{"formula": "MoNa3Nb3Te8", "sg": "P63/mmc, #194", "xc": "r2SCAN+rVV10", "bulk modulus B_0 [GPa]": 47}
{"formula": "Bi6CeO12", "sg": "P1, #1", "xc": "r2SCANh", "magnetic moment per atom [μ_B/atom]": 0.00}
{"formula": "praseodymium(III) nitride", "sg": "R3m, #160", "case": "(11-20)-oriented surface", "xc": "r2SCAN+rVV10", "E_surf [J/m2]": 1.46}
{"formula": "Au3Bi2PbPt2Sc5Sn2", "sg": "Imm2, #44", "xc": "strained cells' stresses (r2SCAN)", "P-wave modulus M as provided to AMSET [GPa]": 163}
{"formula": "As4K4Mg2NiTi", "sg": "I222, #23", "xc": "r2SCAN", "atomic volume [A^3/atom]": 24.9}
{"formula": "Au2BaS4Sn", "sg": "I222, #23", "xc": "r2SCAN's bands fitted to HSE06's (with spin-orbit coupling)", "HSE06+SOC band gap of the bands used [eV]": 1.46}
{"formula": "2H-stannic sulfide", "xc": "HSE06 with spin-orbit coupling where it matters", "m_e* [m_e]": 0.46}
{"formula": "Be4HgI10", "sg": "I-4, #82", "xc": "DD-RSH-CAM with spin-orbit coupling", "theoretical electronic band gap [eV]": 5.13}
{"formula": "Cs2Tl8Al10HfGe9O40", "sg": "P1", "xc": "HSE06, of the electrons alone, at long wavelengths", "double refraction": 0.012, "index of refraction": 1.727}
{"formula": "AgGdO6Ti2", "sg": "Cmc21, #36", "xc": "derived from displacements and Berry phases for the dielectric response (r2SCAN)", "average frequency of the IR-active modes [cm^-1]": 105}
{"formula": "AlBe4Pt", "sg": "R-3m, #166", "xc": "r2SCAN", "electron-phonon resistivity at 300 K [μΩ cm]": 11.3}
{"formula": "Ge2NiO36Sr18Ti6", "sg": "Fmmm, #69", "xc": "r2SCAN, of the electrons alone, at long wavelengths", "index of refraction": 2.141, "double refraction": 0.078}
{"formula": "CsTa3Te3", "sg": "P63/m, #176", "xc": "rev-vdW-DF2", "theoretical electronic band gap [eV]": 0.00}
{"formula": "BC2N", "sg": "R3m", "xc": "G₀W₀@r2SCAN", "minimum vertical band gap from one-shot GW with spin-orbit coupling [eV]": 7.80, "theoretical G₀W₀+SOC gap difference E_g(direct) − E_g(fundamental) [eV]": 2.20}
{"formula": "B2Mo4SiTc", "sg": "Fmm2, #42", "xc": "r2SCAN", "atomic volume [A^3/atom]": 12.4}
{"formula": "Na2SrS2", "sg": "P-3m1", "xc": "HSE06", "formation energy per atom [eV/atom]": -1.62}
{"formula": "MgCr2O(PO4)2", "sg": "Pnma", "xc": "r2SCAN+U", "remark": "the magnetic order is undecided", "magnetic moment per atom [μ_B/atom]": 0.43}
{"formula": "As2Te3", "sg": "Pnma", "case": "no spin", "xc": "r2SCAN+rVV10", "ρ [g/cm³]": 5.46, "cohesive energy (E_coh) [eV/atom]": 2.68, "measured": "As2Te3 (C2/m): cohesive energy = 2.64 eV per atom (heats of formation); As2Te3 (monoclinic, C2/m): density = 6.25 g/cm³"}
{"formula": "CInNY3", "sg": "P63mc, #186", "xc": "r2SCAN", "formation energy per atom [eV/atom]": -0.98}
{"formula": "TaNb2Al", "sg": "P42/mmc", "xc": "r2SCAN", "shear modulus [GPa]": 49, "modulus of elasticity [GPa]": 134}
{"formula": "ScSe3Tb2", "sg": "P-3m1, #164", "xc": "r2SCAN", "bulk modulus B_0 [GPa]": 87}
{"formula": "CSi3Ti5", "sg": "P63/mcm, #193", "xc": "r2SCAN", "shear modulus [GPa]": 118, "modulus of elasticity [GPa]": 285}
{"formula": "AlBeInS4", "sg": "I-4, #82", "xc": "r2SCAN", "atomic volume [A^3/atom]": 21.0}
{"formula": "Sc4ZrN4", "sg": "I4/m", "xc": "r2SCAN", "ρ_ph(300 K) along the best-conducting direction (r2SCAN, SOC-corrected where applicable) [μΩ cm]": 23.52}
{"formula": "Cs4Zn2SnGeTe8", "sg": "F222", "xc": "r2SCAN+rVV10", "magnetic moment per atom [μ_B/atom]": 0.00}
{"formula": "AgAl5", "sg": "P63/mmc, #194", "xc": "r2SCAN", "magnetic moment per atom [μ_B/atom]": 0.00}
{"formula": "CrLiNiO8P2", "sg": "Pmn21, #31", "xc": "r2SCAN+U", "MFP above which phonons contribute half of κ_L at 300 K from the Boltzmann transport equation with r²SCAN+U [nm]": 51.4, "4-phonon to total scattering rate ratio τ_4ph⁻¹/τ_tot⁻¹ for heat-carrying modes (phonon BTE, r2SCAN+U, 300 K) [%]": 4.2}
{"formula": "MgO3Pt", "sg": "C2/m, #12", "xc": "r2SCAN", "ρ [g/cm³]": 7.95, "energy above the convex hull of competing phases [meV atom⁻¹]": 106, "cohesive energy (E_coh) [eV/atom]": 4.67}
{"formula": "P12S5Sn5", "sg": "P21, #4", "xc": "a switching path (energies and Berry phases in r2SCAN+rVV10)", "ideal polarisation reversal field [MV/cm]": 15.6}
{"formula": "Ge5N8Zn2", "sg": "P-42m, #111", "case": "(102)-oriented surface", "xc": "r2SCAN", "ionization potential [eV]": 5.77}
{"formula": "NbRuSi", "sg": "P-62m, #189", "xc": "r2SCAN", "magnetic moment per atom [μ_B/atom]": 0.00}
{"formula": "C5Ga2Mg2N10", "sg": "P1, #1", "xc": "r2SCANh", "magnetic moment per atom [μ_B/atom]": 0.00}